Computed values

Compound & Symmetry & Case & Functional & Conductivity effective mass of holes from the HSE06 band structure [mₑ] \\
\hline
Tm₃Ag₃Sb₄ (thulium silver antimonide) & I-43d & carriers: holes & a thermal average over PBEsol's bands (fitted to HSE06's) & 0.740 \\
BeSiAs₂ & Pmc2₁ & carriers: holes & a thermal average over PBEsol's bands (fitted to HSE06's, with spin-orbit coupling) & 0.409 \\
Ba-Sr-Hg-Sn compound BaSrHgSn & P4/nmm & carriers: holes & a thermal average over PBEsol's bands (fitted to HSE06's, with spin-orbit coupling) & 0.208 \\
WTe₂ (tungsten telluride) & P6₃/mmc & carriers: holes & a thermal average over PBEsol's bands (fitted to HSE06's, with spin-orbit coupling) & 0.688 \\